DFT results

GaIn3N4 [P3m1, No. 156], V_{In}[0] (site 2 of 3), 32-atom cell / PBE / M_tot per cell 2.998 Bohr magnetons / highest spin moment of any atom 0.476 Bohr magnetons
NbTaS2Se2 [P3m1], As substituting for S (next to 3 Ta), 1 in 8 / PBE+D3(BJ) / energy of substitution 2.05 eV
InAlN2 [Cm], neutral H interstitial, under +1% of biaxial strain in the (10-10) plane (on the ordered crystal's own axes), 32-atom cell, from the pure elements / MACE-MPA-0 (machine-learned potential) / formation enthalpy 0.68 eV
chromium niobate [I-4m2, No. 119], (100) surface, 3.9 Å film / PBEsol / highest spin moment of any atom 2.687 Bohr magnetons
MoTiN [I-4m2, No. 119] / PET-OMAD-S (machine-learned potential) / elastic constant C44 90.47 GPa / νH 0.294 / vL (polycrystal) 6.953 km s⁻¹ / polycrystalline shear wave velocity 3.758 km s⁻¹ / Debye characteristic temperature from elastic data 550.5 K
Si2AsP [Cm, No. 8], two-dimensional (2D) nanosheet, 2 layers / PBE+D3(BJ) (remark: doubtful) / hole eff. mass (directional harmonic avg.) 0.984 m_e
WNb2CN2 [Amm2, No. 38], (010) surface, 7.3 Å film / PBEsol / surface energy per unit area 3.18 J/m²
Zn2Mg5O7 [C2/m, No. 12] / PBE0@PBE / calculated widest gap in the density of states around EF 5.652 eV / calculated HOMO-LUMO energy gap ΔEHL 5.652 eV
HfO2 [Pbca], (001) surface, 15.3 Å film / PBEsol / electron affinity (EA) 3.53 eV; vs expt.: HfO2 (phase not stated): electron affinity = 2.5 eV
LiCd [R-3m], (10-10) surface, 3.5 Å film / PBEsol / vacuum work function 3.44 eV
MoW2 [Fmmm, No. 69], (010) surface, 11.3 Å film / PET-OMat-S (machine-learned potential) / surface energy per unit area 3.06 J/m²
diamond (carbon), (111) surface, 8.2 Å film, hydrogen-capped / HSE06 / calculated Eg^dir 3.522 eV; vs expt.: bulk C (diamond, Fd-3m): smallest direct gap = 7.3 eV (Γ25'v to Γ15c)